Q: What does PET-OMat-S (machine-learned potential) give for Na3CaYS4 [P-43m]?
A: The longitudinal wave speed cL in a polycrystal is 5.116 km s⁻¹, the polycrystalline shear wave velocity is 2.549 km s⁻¹ and the θD from elastic constants is 282.0 K.